{"compound": "Hf3Cu4Ge2", "space_group": "P-62m", "method": "r2SCAN meta-GGA", "plasma frequency [eV]": 2.43, "rms Fermi velocity [×10⁵ m/s]": 3.20, "resistivity times mean free path [×10⁻¹⁶ Ω m²]": 29.1, "lowest plasma frequency [eV]": 2.42, "highest plasma frequency [eV]": 2.44, "resistivity times mean free path along best axis [×10⁻¹⁶ Ω m²]": 28.4}
{"compound": "LaPtAs", "space_group": "P63/mmc", "method": "r2SCAN meta-GGA", "plasma frequency [eV]": 1.95, "rms Fermi velocity [×10⁵ m/s]": 4.18, "resistivity times mean free path [×10⁻¹⁶ Ω m²]": 56.7, "lowest plasma frequency [eV]": 1.25, "highest plasma frequency [eV]": 2.23, "resistivity times mean free path along best axis [×10⁻¹⁶ Ω m²]": 45.4}